Computed values

According to DFT (r2SCAN), a neutral Ga vacancy (site 1 of 4) in InGa4N5 (Cm) (30-atom cell) has a mean radial displacement of the defect's first coordination shell (positive outward) of 0.225 Å and a maximum atomic displacement in the host lattice of 0.280 Å.